Crystal, Space group, System, Method, Remark, Result
HfNiP, "P-6m2, No. 187", "+2.4% biaxial strain in the (0001) plane, other dimensions held", GGA-PBEsol, -, electronic density of states near the Fermi level (within about 0.2 eV) 0.569 states/eV per atom; mean magnitude of the group velocity on the Fermi surface 4.145 10⁵ m/s; strain energy 25.00 meV per atom; average in-plane stress (tensile positive) 11.22 GPa
Ta₃Ru, "Pm-3n, No. 223", -, rev-vdW-DF2, -, electronic density of states near the Fermi level (within about 0.2 eV) 0.613 states/eV per atom; energy per atom referenced to the P4/mmm structure 19.10 meV per atom
CdSc₂ZrO, "P4/mmm, No. 123", -, mBEEF, -, electronic density of states near the Fermi level (within about 0.2 eV) 0.560 states/eV per atom
CeFeGe3, I4mm, at 7.5 GPa, DFT-LDA, "doubtful: the average over energy may be far from the value at the Fermi level itself, and can even change the other way", electronic density of states near the Fermi level (within about 0.2 eV) 0.917 states/eV per atom
Zr₃Ti₃Ge₂As, "P-62m, No. 189", -1% biaxial strain in the (0001) plane, DFT-LDA, -, electronic density of states near the Fermi level (within about 0.2 eV) 0.392 states/eV per atom
WGe2, I4/mmm, -0.5% uniaxial strain along [110], optB88-vdW, -, "electronic density of states near the Fermi level (within about 0.2 eV) 0.324 states/eV per atom; mean magnitude of the group velocity on the Fermi surface 4.518 10⁵ m/s; strain energy 0.388 meV per atom; uniaxial stress (+ tensile, − compressive) -1.655 GPa"
Ti₃S₂Se₄, "P3m1, No. 156", "+1% biaxial strain in the (0001) plane, other dimensions held", r2SCAN+D3(BJ), -, electronic density of states near the Fermi level (within about 0.2 eV) 0.187 states/eV per atom; strain energy 1.871 meV per atom; average in-plane stress (tensile positive) 1.488 GPa
Sc₂TaNbGe₂, "P-4m2, No. 115", -, LDA+SOC, -, electronic density of states near the Fermi level (within about 0.2 eV) 0.997 states/eV per atom
TaNbCo₆, "Fm-3m, No. 225", -, vdW-DF3-opt2, -, electronic density of states near the Fermi level (within about 0.2 eV) 0.917 states/eV per atom
L12 Pt₃In, -, +1.6% biaxial strain in the (111) plane, r2SCAN+D3(BJ), -, electronic density of states near the Fermi level (within about 0.2 eV) 0.708 states/eV per atom; mean magnitude of the group velocity on the Fermi surface 4.204 10⁵ m/s; strain energy 8.423 meV per atom; average in-plane stress (tensile positive) 5.099 GPa
CuAuSn, "I4/mmm, No. 139", +0.5% biaxial strain in the (001) plane, HSE06 hybrid DFT, -, electronic density of states near the Fermi level (within about 0.2 eV) 0.247 states/eV per atom; strain energy 0.443 meV per atom; average in-plane stress (tensile positive) 0.801 GPa
LaLu₂In₃, "P4/mmm, No. 123", -, DFT-LDA, -, electronic density of states near the Fermi level (within about 0.2 eV) 0.602 states/eV per atom
Nb2Hf2GeSi, P4mm, -, optB86b-vdW, -, electronic density of states near the Fermi level (within about 0.2 eV) 0.692 states/eV per atom
LaYSeTe, "R3m, No. 160", -, GGA-PBEsol, -, electronic density of states near the Fermi level (within about 0.2 eV) 0.474 states/eV per atom; mean magnitude of the group velocity on the Fermi surface 4.384 10⁵ m/s; Hill shear modulus 30.49 GPa; Young's modulus E in the Hill approximation 80.04 GPa; C11 108.7 GPa; C12 39.79 GPa
WZrTa₂Ge₂, "I4mm, No. 107", -, GGA-PBEsol, -, electronic density of states near the Fermi level (within about 0.2 eV) 0.564 states/eV per atom
HfTaZrSi₆, "P2, No. 3", on the lattice of HfTaVSi6, vdW-DF-cx, -, electronic density of states near the Fermi level (within about 0.2 eV) 0.254 states/eV per atom
HfSeH₂, "Pmn2₁, No. 31", +2% uniaxial strain along [100], GGA-PBEsol, -, "electronic density of states near the Fermi level (within about 0.2 eV) 0.010 states/eV per atom; strain energy 3.040 meV per atom; uniaxial stress (+ tensile, − compressive) 4.134 GPa"
In₄BiSb₃, "I4mm, No. 107", at 1.5 GPa, HSE06 hybrid DFT, -, electronic density of states near the Fermi level (within about 0.2 eV) 0.203 states/eV per atom
TaW₂Ti, "C2/m, No. 12", -, HSE06 hybrid DFT, -, electronic density of states near the Fermi level (within about 0.2 eV) 0.807 states/eV per atom; mean magnitude of the group velocity on the Fermi surface 5.463 10⁵ m/s
MoAu2, C2/c, -, HSE06 hybrid DFT, -, electronic density of states near the Fermi level (within about 0.2 eV) 0.541 states/eV per atom
La₃CAs, "Pm-3m, No. 221", -, HSE06 hybrid DFT, -, electronic density of states near the Fermi level (within about 0.2 eV) 0.580 states/eV per atom
PdAg₇, "Fm-3m, No. 225", -, r2SCAN meta-GGA, -, electronic density of states near the Fermi level (within about 0.2 eV) 0.230 states/eV per atom
TiTaW₄, "Cmmm, No. 65", -, MS-B86bl, -, electronic density of states near the Fermi level (within about 0.2 eV) 0.659 states/eV per atom
Ni₂CuAl₃, "P-3m1, No. 164", -, SCAN, -, electronic density of states near the Fermi level (within about 0.2 eV) 0.248 states/eV per atom
infinite-layer CaCuO₂, -, +2% biaxial strain in the (100) plane, r2SCAN meta-GGA, -, electronic density of states near the Fermi level (within about 0.2 eV) 0.174 states/eV per atom; mean magnitude of the group velocity on the Fermi surface 6.805 10⁵ m/s; strain energy 6.551 meV per atom; average in-plane stress (tensile positive) 4.308 GPa
MgIr₄Zn₂Ga, "P4/mmm, No. 123", -, r2SCAN+SOC, -, electronic density of states near the Fermi level (within about 0.2 eV) 0.527 states/eV per atom
TaPt, "Pmma, No. 51", -, r2SCAN meta-GGA, -, electronic density of states near the Fermi level (within about 0.2 eV) 0.770 states/eV per atom; mean magnitude of the group velocity on the Fermi surface 4.052 10⁵ m/s; Hill shear modulus 103.6 GPa; Young's modulus E in the Hill approximation 275.0 GPa; Poisson's ratio (Hill) 0.327; longitudinal wave velocity of the polycrystalline aggregate 4.579 km/s
MoSe2, R-3m, -, r2SCAN-L, -, electronic density of states near the Fermi level (within about 0.2 eV) 0.378 states/eV per atom; mean magnitude of the group velocity on the Fermi surface 3.358 10⁵ m/s
La₃AlO, "Pm-3m, No. 221", +2.25% shear strain between [110] and [001], PBEsol+D3(BJ), -, electronic density of states near the Fermi level (within about 0.2 eV) 0.566 states/eV per atom; strain energy 1.471 meV per atom; shearing stress (τ) 0.851 GPa
Ir2ZnAl, P4/mmm, -, GGA-PBEsol, -, electronic density of states near the Fermi level (within about 0.2 eV) 0.245 states/eV per atom; mean magnitude of the group velocity on the Fermi surface 8.849 10⁵ m/s; Hill shear modulus 118.6 GPa; Young's modulus E in the Hill approximation 305.9 GPa; C11 373.1 GPa; C12 177.7 GPa
Ti₂NbSn, "Fm-3m, No. 225", -, WC+SOC, -, electronic density of states near the Fermi level (within about 0.2 eV) 0.774 states/eV per atom; mean magnitude of the group velocity on the Fermi surface 3.213 10⁵ m/s
Zr₂MoAu, "Fm-3m, No. 225", +3% biaxial strain in the (001) plane, r2SCAN+D3(BJ)-ATM+SOC, -, electronic density of states near the Fermi level (within about 0.2 eV) 0.814 states/eV per atom; mean magnitude of the group velocity on the Fermi surface 3.700 10⁵ m/s; strain energy 20.30 meV per atom; average in-plane stress (tensile positive) 5.944 GPa